{"formula": "C22H28N2NiO10", "sg": "P-1", "xc": "r2SCAN+rVV10", "average volume of nitrogen atoms by Bader partitioning [Å3]": 12.9, "average volume of hydrogen atoms by Bader partitioning [Å3]": 4.8, "average volume of nickel atoms by Bader partitioning [Å3]": 9.2, "average volume of carbon atoms by Bader partitioning [Å3]": 9.8, "average volume of oxygen atoms by Bader partitioning [Å3]": 16.4}
{"formula": "CaZrIr4Si4", "sg": "P4/mmm", "xc": "r²SCAN", "average volume of calcium atoms by Bader partitioning [Å3]": 12.3, "average volume of zirconium atoms by Bader partitioning [Å3]": 14.3, "average volume of iridium atoms by Bader partitioning [Å3]": 21.6, "average volume of silicon atoms by Bader partitioning [Å3]": 11.8}
{"formula": "UAlSr2O6", "sg": "Fm-3m", "xc": "r2SCAN+U", "average volume of strontium atoms by Bader partitioning [Å3]": 16.6, "average volume of aluminum atoms by Bader partitioning [Å3]": 3.2, "average volume of uranium atoms by Bader partitioning [Å3]": 14.3, "average volume of oxygen atoms by Bader partitioning [Å3]": 13.5}
{"formula": "OsScBiO6", "sg": "P-31c", "xc": "r²SCAN", "average volume of bismuth atoms by Bader partitioning [Å3]": 17.5, "average volume of scandium atoms by Bader partitioning [Å3]": 8.3, "average volume of osmium atoms by Bader partitioning [Å3]": 10.2, "average volume of oxygen atoms by Bader partitioning [Å3]": 13.6}
{"formula": "chalcopyrite InAgSe2", "xc": "r2SCAN+rVV10", "average volume of silver atoms by Bader partitioning [Å3]": 23.9, "average volume of indium atoms by Bader partitioning [Å3]": 21.2, "average volume of selenium atoms by Bader partitioning [Å3]": 32.7}
{"formula": "MnTl2Te3O12", "sg": "R-3m", "xc": "r²SCAN", "average volume of thallium atoms by Bader partitioning [Å3]": 29.8, "average volume of manganese atoms by Bader partitioning [Å3]": 6.6, "average volume of tellurium atoms by Bader partitioning [Å3]": 8.4, "average volume of oxygen atoms by Bader partitioning [Å3]": 13.3}
{"formula": "Al2PdIrFe2Ti2", "sg": "P-4m2", "xc": "r²SCAN", "average volume of titanium atoms by Bader partitioning [Å3]": 9.1, "average volume of iron atoms by Bader partitioning [Å3]": 15.1, "average volume of iridium atoms by Bader partitioning [Å3]": 25.4, "average volume of palladium atoms by Bader partitioning [Å3]": 21.6, "average volume of aluminum atoms by Bader partitioning [Å3]": 6.3}
{"formula": "Pd2AgLiF8", "sg": "Cmmm", "xc": "r²SCAN", "average volume of lithium atoms by Bader partitioning [Å3]": 3.4, "average volume of silver atoms by Bader partitioning [Å3]": 16.9, "average volume of palladium atoms by Bader partitioning [Å3]": 13.1, "average volume of fluorine atoms by Bader partitioning [Å3]": 13.9}
{"formula": "BaRhIn5", "sg": "P4/mmm", "xc": "r²SCAN", "average volume of barium atoms by Bader partitioning [Å3]": 25.2, "average volume of rhodium atoms by Bader partitioning [Å3]": 22.9, "average volume of indium atoms by Bader partitioning [Å3]": 26.7}
{"formula": "Ga6IrRu5", "sg": "Immm", "xc": "r²SCAN", "average volume of ruthenium atoms by Bader partitioning [Å3]": 16.1, "average volume of iridium atoms by Bader partitioning [Å3]": 18.4, "average volume of gallium atoms by Bader partitioning [Å3]": 10.6}
{"formula": "In2Ni9W", "sg": "P4/mmm", "xc": "r²SCAN", "average volume of tungsten atoms by Bader partitioning [Å3]": 13.3, "average volume of nickel atoms by Bader partitioning [Å3]": 11.7, "average volume of indium atoms by Bader partitioning [Å3]": 14.1}
{"formula": "Sn3Pt4PdCa2", "sg": "P-4m2", "xc": "r²SCAN", "average volume of calcium atoms by Bader partitioning [Å3]": 13.8, "average volume of palladium atoms by Bader partitioning [Å3]": 19.5, "average volume of platinum atoms by Bader partitioning [Å3]": 24.8, "average volume of tin atoms by Bader partitioning [Å3]": 20.7}
{"formula": "Li3Sb", "sg": "Fm-3m", "xc": "r²SCAN", "average volume of lithium atoms by Bader partitioning [Å3]": 3.9, "average volume of antimony atoms by Bader partitioning [Å3]": 58.3}
{"formula": "La6GeS4", "sg": "Cmcm", "xc": "r2SCAN+rVV10", "average volume of lanthanum atoms by Bader partitioning [Å3]": 25.2, "average volume of germanium atoms by Bader partitioning [Å3]": 38.4, "average volume of sulfur atoms by Bader partitioning [Å3]": 27.8}
{"formula": "Tl2Al2O9P2", "sg": "P-1", "xc": "r²SCAN", "average volume of thallium atoms by Bader partitioning [Å3]": 31.5, "average volume of aluminum atoms by Bader partitioning [Å3]": 3.5, "average volume of phosphorus atoms by Bader partitioning [Å3]": 2.7, "average volume of oxygen atoms by Bader partitioning [Å3]": 17.2}
{"formula": "C10H18N8O14U", "sg": "P-1", "xc": "r2SCAN+rVV10", "average volume of uranium atoms by Bader partitioning [Å3]": 14.6, "average volume of carbon atoms by Bader partitioning [Å3]": 9.9, "average volume of oxygen atoms by Bader partitioning [Å3]": 15.7, "average volume of nitrogen atoms by Bader partitioning [Å3]": 8.3, "average volume of hydrogen atoms by Bader partitioning [Å3]": 5.8}
{"formula": "Hf3Pt12Al", "sg": "P4/mmm", "xc": "r²SCAN", "average volume of hafnium atoms by Bader partitioning [Å3]": 11.3, "average volume of platinum atoms by Bader partitioning [Å3]": 17.7, "average volume of aluminum atoms by Bader partitioning [Å3]": 5.7}
{"formula": "SnIn2Y", "sg": "P4/mmm", "xc": "r²SCAN", "average volume of yttrium atoms by Bader partitioning [Å3]": 17.2, "average volume of indium atoms by Bader partitioning [Å3]": 26.5, "average volume of tin atoms by Bader partitioning [Å3]": 30.0}
{"formula": "CsCmTe4", "sg": "P4/nbm", "xc": "r2SCAN+rVV10", "average volume of cesium atoms by Bader partitioning [Å3]": 40.8, "mean Bader volume per curium atom [Å3]": 21.5, "average volume of tellurium atoms by Bader partitioning [Å3]": 39.9}
{"formula": "TaSc2LiN4", "sg": "Fmm2", "xc": "r²SCAN", "average volume of lithium atoms by Bader partitioning [Å3]": 3.0, "average volume of scandium atoms by Bader partitioning [Å3]": 8.5, "average volume of tantalum atoms by Bader partitioning [Å3]": 10.1, "average volume of nitrogen atoms by Bader partitioning [Å3]": 14.1}
{"formula": "Tl3SeO4F", "sg": "P-43m", "xc": "r²SCAN", "average volume of thallium atoms by Bader partitioning [Å3]": 30.3, "average volume of selenium atoms by Bader partitioning [Å3]": 8.8, "average volume of oxygen atoms by Bader partitioning [Å3]": 17.2, "average volume of fluorine atoms by Bader partitioning [Å3]": 15.6}
{"formula": "Rb3Sc2PaTe6", "sg": "C2/m", "xc": "r2SCAN+rVV10", "average volume of rubidium atoms by Bader partitioning [Å3]": 29.3, "average volume of scandium atoms by Bader partitioning [Å3]": 12.6, "average volume of protactinium atoms by Bader partitioning [Å3]": 24.0, "average volume of tellurium atoms by Bader partitioning [Å3]": 47.3}
{"formula": "Zn3Cu7La2", "sg": "P2/m", "xc": "r²SCAN", "average volume of lanthanum atoms by Bader partitioning [Å3]": 21.6, "average volume of copper atoms by Bader partitioning [Å3]": 15.0, "average volume of zinc atoms by Bader partitioning [Å3]": 15.7}
{"formula": "ReHfNa2O6", "sg": "I4/m", "xc": "r²SCAN", "average volume of sodium atoms by Bader partitioning [Å3]": 8.4, "average volume of hafnium atoms by Bader partitioning [Å3]": 9.9, "average volume of rhenium atoms by Bader partitioning [Å3]": 9.1, "average volume of oxygen atoms by Bader partitioning [Å3]": 13.9}